Calculated properties

With r²SCAN, we obtain for SrAuAl2 intermetallic in Cmcm, orthorhombic an interband part of Im ε(ω) at a photon energy of 0.5 eV of 54, an interband part of Im ε(ω) at a photon energy of 0.75 eV of 29, an interband part of Im ε(ω) at a photon energy of 1 eV of 22, an interband part of Im ε(ω) at a photon energy of 1.25 eV of 21, an interband part of Im ε(ω) at a photon energy of 1.5 eV of 18 and an interband part of Im ε(ω) at a photon energy of 2 eV of 13. With r²SCAN, we obtain for Sc4Sb3 (scandium antimonide) in I-43d, cubic a bulk modulus K of 76 GPa. With r2SCAN+rVV10, we obtain for CdGaAlSe4 (cadmium gallium aluminum selenide) in I-4, tetragonal an electron effective mass for density of states calculations of 0.20 mₑ, a N_c at 300 K of 2.2e+18 cm⁻³, a CB1–CB2 separation of 1.28 eV, a m_h* of 1.0 mₑ, a density-of-states mass m_d* for holes of 2.2 mₑ and an effective density of states at the valence band edge at 300 K of 8e+19 cm⁻³. With r²SCAN, we obtain for LaPd4CuSb2 in R-3m an unscreened intraband plasma energy of 4.21 eV, a lowest principal unscreened plasma frequency of 1.99 eV, a lowest plasmon energy ħω_pl of 12.25 eV, a plasmonic FOM (−Re ε/Im ε) at 633 nm of 0.24, a solar absorptance of an opaque sample of 41 % and a luminous transmittance T_lum for a 10 nm thin film of 35 %. Calculations on HoBiBr6 (holmium bismuth bromide) in C2, monoclinic with r2SCAN+rVV10 shifted to the HSE06 gap yield a n(589 nm, E ⊥ ab) of 2.12, a refractive index n along [100] at λ = 589 nm of 2.18 and a refractive index along the b axis at 589 nm of 2.19. Calculations on Rh2CoSn in I4/mmm with r²SCAN yield a position of the reflectivity dip of 520 nm and a minimum reflectance of the dip of 46 %. With r2SCAN+U, we obtain for Np3O7F in Cmmm, orthorhombic a calculated band gap of 1.14 eV. Calculations on K3YNp2Te6 (potassium yttrium neptunium telluride) in C2/m, monoclinic with r2SCAN+rVV10 yield a heat of formation of -1.51 eV atom⁻¹.